Computed values

tetragonal Al$_4$PtCo$_3$ (No. 123), Zn atom occupying an Al lattice site (Zn$_\text{Al}$), 1 in 16 | SevenNet-0 (machine-learned potential) | ΔE$_{sub}$: 1.13 eV
monoclinic MoSc$_5$N$_6$ (No. 12), F atom occupying a N lattice site (F$_\text{N}$) (site 2 of 2), 1 in 18 | HSE (remark: doubtful: the cells may differ in a second way, such as a distortion that only some of them made, so their differences needn't come from the stated change) | ΔE$_{sub}$: -2.21 eV
tetragonal Cu$_2$LaMg$_6$ (No. 123), Cd atom occupying a Mg lattice site (Cd$_\text{Mg}$) (site 2 of 3), 1 in 24 | GGA-PBEsol | ΔE$_{sub}$: -0.34 eV
kotoite-type Mn$_3$B$_2$O$_6$, S atom occupying an O lattice site (S$_\text{O}$) (site 1 of 2), 1 in 24 | r2SCAN+rVV10 (remark: not the ground state) | ΔE$_{sub}$: 3.87 eV
HfZr2NbN4 (P4/mmm), Bi substituting for Zr, 1 in 8 | AM05 (remark: doubtful: it includes the strain energy of another functional's geometry) | ΔE$_{sub}$: 7.89 eV
hexagonal Ga$_3$Ti$_7$Hf$_3$Sb$_3$ (No. 189), In atom occupying a Sb lattice site (In$_\text{Sb}$), 1 in 6 | r2SCAN+SOC (remark: doubtful: it includes the strain energy of another functional's geometry) | ΔE$_{sub}$: 1.23 eV
M-NbYO$_4$, Si atom occupying a Nb lattice site (Si$_\text{Nb}$), 1 in 4 | r²SCAN | ΔE$_{sub}$: 3.16 eV
monoclinic BeRbI$_3$ (No. 12), Br atom occupying an I lattice site (Br$_\text{I}$) (3-fold site), 1 in 18 | PET-OMat-S (machine-learned potential) | ΔE$_{sub}$: -0.72 eV